Computed values

| crystal | symmetry | method | remark | result |
|---|---|---|---|---|
| CeOs₂B₂ | Fddd, no. 70 | r²SCAN | - | reflectance at a wavelength of 450 nm 50 %; reflectance at a wavelength of 550 nm 49 %; reflectance at a wavelength of 633 nm 52 %; reflectance at a wavelength of 650 nm 52 % |
| Zr₂Ni₆Ge | P-3m1, no. 164 | r²SCAN | - | volume-normalised absorption cross-section of a small spherical particle in water over 400–700 nm 14 μm²/μm³; volume-normalised absorption cross-section of a small spherical particle in water over 700–1350 nm 4.0 μm²/μm³ |
| Ba2Zn4InGa3 | P-4m2 | r²SCAN | - | bulk modulus K 51 GPa |
| Sr10Mg5W3Mo2O30 | I4/m | r²SCAN | - | shortest Mo–O bond length 1.91 Å; shortest W–O bond length 1.92 Å; shortest Mg–O bond length 2.06 Å; shortest Sr–O bond length 2.61 Å |
| La₄InSnO | Cmcm, no. 63 | r²SCAN | - | plasma energy 1.94 eV; rms electron group velocity at EF 2.30 ×10⁵ m/s; ρ0λ product 33.6 ×10⁻¹⁶ Ω m²; smallest principal plasma frequency 1.82 eV; maximum plasma energy ħω_p 2.12 eV; ρ × λ (best axis) 27.6 ×10⁻¹⁶ Ω m² |
| Ni₈Rh₂Ge | C2/m, no. 12 | r²SCAN | - | magnetic moment on the rhodium atom 0.67 μ_B |
| BaBiBSe4 | C2/m | r²SCAN+rVV10 | - | VB1–VB2 splitting 0.40 eV |
| Ca₃Au₂In | P4/mmm, no. 123 | r²SCAN | metallic, and in good metals electrons carry most of the heat | bulk/shear modulus ratio 1.92; longitudinal sound velocity 3.44 km s⁻¹; transverse speed of sound 1.91 km s⁻¹; Debye velocity 2.12 km s⁻¹; θD 216 K; minimum lattice thermal conductivity κ_min 0.47 W/mK |
| Pb3SnTe4 | Pm-3m | r²SCAN+rVV10 | - | electric field gradient (EFG) Vzz at lead nuclei 0.23 ×10²¹ V/m²; EFG asymmetry parameter η at the Pb site 0.00; electric field gradient (EFG) Vzz at tin nuclei 0.00 ×10²¹ V/m² |
| Mg₅Ni₂Ga₁₂ | Cmmm, no. 65 | r²SCAN | - | real part of the relative permittivity at 633 nm -16; imaginary dielectric function ε2(633 nm) 41 |
| Ti₄Mn₃Ga | P4/mmm, no. 123 | r²SCAN + spin-orbit coupling | - | magnetization due to electron spin 0.17 T |
| Co2PdSn4Se12 | C2/m | r²SCAN+rVV10 | - | occupation n_3d per Co atom 7.7; occupied Co 3d band centre relative to the VBM -1.62 eV; occupation n_4d per Pd atom 9.0; occupied Pd 4d band centre relative to the VBM -3.11 eV; occupation n_5s per Sn atom 1.3; occupied Sn 5s band centre relative to the VBM -8.15 eV |
| Sc₆FeSn₂ | P-62m, no. 189 | r²SCAN | - | shear modulus 43.6 GPa; Young modulus 109 GPa; ν 0.25; ρ 4.61 g/cm³; bulk modulus 72.1 GPa; universal anisotropy 0.85 |
| Sc6Ni5Ir | Cmmm | r²SCAN | - | occupation n_3d per Sc atom 1.9; scandium 3d band centre (filled states only, Fermi level at zero) -2.35 eV; occupation n_3d per Ni atom 8.9; nickel 3d band centre (filled states only, Fermi level at zero) -2.06 eV; occupation n_5d per Ir atom 8.1; iridium 5d band centre (filled states only, Fermi level at zero) -3.18 eV |
| CuAl2(SeO3)4 | P21/c | r²SCAN+U+rVV10 | - | avg. Bader charge (Cu) 1.29 e; avg. Bader charge (Al) 2.60 e; avg. Bader charge (Se) 2.11 e; avg. Bader charge (O) -1.25 e |
| HgThCl₆ | R-3, no. 148 | r²SCAN + spin-orbit coupling | - | r²SCAN bandgap including SOC 3.16 eV |
| Li₂S₂ | P4₂/mnm, no. 136 | r²SCAN | - | occupation n_3p per S atom 4.8; occupied S 3p band centre relative to the VBM -2.57 eV |
| Cs2U3(HPO3)4(PO4)2 | C2/m | r²SCAN+U | - | E_form -2.5 eV/atom |
| MoZnSn4 | I4/mcm | r²SCAN | - | occupation n_4d per Mo atom 5.7; molybdenum 4d band centre (filled states only, Fermi level at zero) -1.66 eV; occupation n_3d per Zn atom 10; zinc 3d band centre (filled states only, Fermi level at zero) -7.07 eV; occupation n_5s per Sn atom 1.5; tin 5s band centre (filled states only, Fermi level at zero) -6.94 eV |
| Ba₆Co₆O₁₆F | Cm, no. 8 | r²SCAN+U | - | average volume per atom 14 Å³ per atom |
| ScMo6S8 | P1 | r²SCAN | - | electric field gradient (EFG) Vzz at scandium nuclei -4.65 ×10²¹ V/m²; EFG asymmetry parameter η at the Sc site 0.41; Sc quadrupolar coupling constant CQ (absolute value) 24.7 MHz; max. NQR freq. (Sc) 5.21 MHz |
| C14H13AgBF4N5 | P-1 | r²SCAN+rVV10 shifted to the HSE06 gap | - | threshold energy for direct absorption of 1 per micrometer 3.21 eV; computed absorption onset relative to the band gap 0.02 eV; threshold energy for direct absorption of 10 per micrometer 3.72 eV; direct optical absorption coefficient α at λ = 589 nm 0.00 per μm; theoretical maximum power conversion efficiency of a 0.5 μm thick solar cell from direct absorption 2.1 % |
| Ba₂LaYS₄ | P2/m, no. 10 | r²SCAN+rVV10 | - | ε2^inter(0.5 eV) 6.7; ε2^inter(0.75 eV) 2.6; ε2^inter(1 eV) 1.4; ε2^inter(1.25 eV) 0.76; ε2^inter(1.5 eV) 0.57; ε2^inter(2 eV) 0.95 |
| In2Ga3As3S3 | Pmm2 | r²SCAN+rVV10 | - | avg. Bader charge (In) 1.21 e; avg. Bader charge (Ga) 0.86 e; avg. Bader charge (As) -0.78 e; avg. Bader charge (S) -0.88 e |
| AgMnO3 | Im-3 | r²SCAN+U | - | electronic density of states at the Fermi level N(EF) 0.19 per eV per atom |
| Pt₂CuZn₅ | I4/mmm, no. 139 | r²SCAN | - | electric field gradient (EFG) Vzz at copper nuclei -4.13 ×10²¹ V/m²; EFG asymmetry parameter η at the Cu site 0.00; Cu quadrupolar coupling constant CQ (absolute value) 21.9 MHz; max. NQR freq. (Cu) 11.0 MHz |
| LiBa₄Bi₃O₁₂ | Im-3m, no. 229 | r²SCAN | - | average volume per atom 15 Å³ per atom |
| La₂Ru₃PtGe₄ | P-4m2, no. 115 | r²SCAN | - | total DOS at the Fermi energy calculated with SOC 0.47 per eV per atom |
| Au₂Zn₂Sn | P4/mbm, no. 127 | r²SCAN | - | plasma energy 7.26 eV; rms electron group velocity at EF 10.0 ×10⁵ m/s; ρ0λ product 10.0 ×10⁻¹⁶ Ω m²; smallest principal plasma frequency 7.16 eV; maximum plasma energy ħω_p 7.46 eV; ρ × λ (best axis) 8.93 ×10⁻¹⁶ Ω m² |
| C14H10N2O6V | P-1 | r²SCAN+rVV10 | - | shortest H–O bond length 0.99 Å; shortest H–C bond length 1.08 Å; shortest C–O bond length 1.21 Å; shortest N–C bond length 1.33 Å; distance between nearest carbon atoms 1.36 Å; shortest V–O bond length 1.59 Å |
| SrZr(PO4)2 | P-3m1 | r²SCAN | - | bulk/shear modulus ratio 1.72; longitudinal sound velocity 6.18 km s⁻¹; transverse speed of sound 3.53 km s⁻¹; Debye velocity 3.93 km s⁻¹; θD 485 K; minimum lattice thermal conductivity κ_min 1.3 W/mK |
| ScRhSn | P6₃/mmc, no. 194 | r²SCAN | - | occupation n_5p per Sn atom 2.9; tin 5p band centre (filled states only, Fermi level at zero) -3.23 eV |